DFT results

La2ZrNi9 (space group R-3m); r2SCAN; nearest-neighbour spacing d(Ni–Ni): 2.40 Å; nearest-neighbour Zr–Ni distance: 2.81 Å; nearest-neighbour La–Ni distance: 2.85 Å
RbAmGeS4 (space group P21, #4); r2SCAN+rVV10 shifted to the HSE06 gap; theoretical absorption threshold measured from the band-gap energy: 0.07 eV; photon energy hν at the 10 per micron onset of direct absorption: 2.40 eV; α_direct at λ = 589 nm: 1.2 per μm; ideal solar conversion efficiency of a 0.5 micron thick PV cell without phonon-assisted absorption: 19.0 %
Zr2Zn16Ga (space group R3m, #160); r2SCAN; absorptive part ε2 of the interband dielectric function averaged from 800 to 2500 nm: 38
Pd4Pt5Zn2 (space group C2/m, #12); r2SCAN; palladium 4d occupation number per atom: 9.3; centroid of the occupied Pd 4d PDOS (EF = 0): -2.81 eV; platinum 5d occupation number per atom: 9.0; centroid of the occupied Pt 5d PDOS (EF = 0): -3.12 eV; zinc 3d occupation number per atom: 10; centroid of the occupied Zn 3d PDOS (EF = 0): -7.18 eV
hexagonal vanadium diboride; r2SCAN; partial DOS of V 3d states at EF per eV and V atom: 1.05; partial DOS of B 2p states at EF per eV and B atom: 0.057
FePdCu (space group C2/m, #12); r2SCAN; average atomic basin volume of iron from Bader analysis: 11.2 Å³; average atomic basin volume of palladium from Bader analysis: 15.9 Å³; average atomic basin volume of copper from Bader analysis: 11.8 Å³
Sc3Co7B2 (space group R-3m, #166); r2SCAN; largest local spin moment inside an integration sphere: 1.79 μ_B
BaRhAuBi2 (space group P21/m, #11); r2SCAN+rVV10; D_calc: 10.8 g/cm3
GdAuO3 (space group Pbcm, #57); r2SCAN; magnetic moment per atom: 0.00 Bohr magnetons per atom
CeBr3 (cerium tribromide) (space group P63/m, #176); r2SCAN+U shifted to the HSE06 gap; ordinary-ray index of refraction at a wavelength of 589 nm: 1.93; refractive index for 589 nm light polarised parallel to the c-axis: 1.98 [lab value: refractive index = 2.09 (at 380 nm), refractive index = 1.9 (at 370 nm, at emission peak wavelength)]
YbPdAuSi2 (space group I-4m2, #119); r2SCAN; Re(ε) at 633 nm: -4.4; Im(ε) at 633 nm: 10
Ta3W (space group Cmmm, #65); r2SCAN; ρλ product along the least favorable axis: 7.18 ×10⁻¹⁶ Ω m²
KCuHfTe2S (space group Cmcm, #63); r2SCAN+rVV10; nearest-neighbour Cu–S distance: 2.33 Å; nearest-neighbour Cu–Te distance: 2.57 Å; nearest-neighbour Hf–S distance: 2.64 Å; nearest-neighbour K–S distance: 3.32 Å
YNiGa2Al2 (space group Cmcm, #63); r2SCAN; Re(ε) at 633 nm: -1.4; Im(ε) at 633 nm: 24
CaNi2O4 (space group P-1); r2SCAN+U; average atomic basin volume of calcium from Bader analysis: 11.7 Å³; average atomic basin volume of nickel from Bader analysis: 7.8 Å³; average atomic basin volume of oxygen from Bader analysis: 13.0 Å³
Ra3Sc2AmO9 (space group P-3m1, #164); r2SCAN; magnitude of ms(Am) with SOC: 2.95 μ_B; net spin magnetisation including spin-orbit coupling: 2.86 μB per formula unit
Mg3Fe2O5 (space group P-1, #2); r2SCAN+U; CBM effective mass: 0.41 m₀
ScCoPtGa (space group F-43m, #216); r2SCAN; partial DOS of Sc 3d states at EF per eV and Sc atom: 0.35; partial DOS of Co 3d states at EF per eV and Co atom: 0.20; partial DOS of Pt 5d states at EF per eV and Pt atom: 0.11; partial DOS of Ga 4s states at EF per eV and Ga atom: 0.027; partial DOS of Ga 4p states at EF per eV and Ga atom: 0.21
K2TbDySe4 (space group P2/m, #10); r2SCAN+rVV10; potassium 3p occupation number per atom: 6.0; occupied K 3p band centre relative to the VBM: -13.16 eV; terbium 5d occupation number per atom: 1.8; dysprosium 5d occupation number per atom: 1.8; selenium 4p occupation number per atom: 4.9; occupied Se 4p band centre relative to the VBM: -1.58 eV
La2Pd8B (space group Amm2); r2SCAN; average atomic basin volume of lanthanum from Bader analysis: 20.4 Å³; average atomic basin volume of palladium from Bader analysis: 18.3 Å³; average atomic basin volume of boron from Bader analysis: 8.5 Å³
MgZrPt (space group Pnma, #62); r2SCAN; imaginary part of the interband dielectric function at 0.5 eV: 77; imaginary part of the interband dielectric function at 0.75 eV: 57; imaginary part of the interband dielectric function at 1 eV: 39; imaginary part of the interband dielectric function at 1.25 eV: 30; imaginary part of the interband dielectric function at 1.5 eV: 27; imaginary part of the interband dielectric function at 2 eV: 19
Co2ZnC (space group R3m); r2SCAN; abs. cross section per particle volume (small sphere in water, 400–700 nm): 15 μm²/μm³; abs. cross section per particle volume (small sphere in water, 700–1350 nm): 5.2 μm²/μm³
RhTi2Se4 (space group C2/m, #12); r2SCAN; Rh-site Vzz: 4.36 ×10²¹ V/m²; ηQ(Rh): 0.82; Ti-site Vzz: -1.43 ×10²¹ V/m²; ηQ(Ti): 0.46; modulus of the titanium nuclear quadrupole coupling e²Qq/h: 8.56 MHz; position of the highest-frequency peak in the titanium NQR spectrum: 1.80 MHz
K2CrOF5 (space group Cmcm, #63); HSE06; largest magnitude of the magnetisation integrated over one Cr-centred atomic sphere: 0.95 μ_B; largest magnitude of the magnetisation integrated over one O-centred atomic sphere: 0.28 μ_B